Simulation summary

Compound; Symmetry; Theory; Theoretical band gap [eV]; measured
CsAgS; Cmcm; G0W0 with spin-orbit coupling; 3.50; -
LaLuZn2; P4/mmm; r2SCAN; 0.00; -
Al3O6Sc; P1; HSE06; 6.02; -
As2SeTe2; R-3m; HSE06; 0.83; "As2SeTe2 (amorphous): optical gap = 0.83 eV (298 K, glass; edge at 15% transmission, 0.178 cm thick (absorption about 8 cm-1), optical transmission)"
CsAlTiO4; Imm2; HSE06; 5.80; -
PdCl2; C2/c; r2SCAN+rVV10; 0.99; -
cubic MgO6Pb2Te; -; HSE06; 4.14; -
Ca10O25V6; P-6; r2SCAN; 2.69; -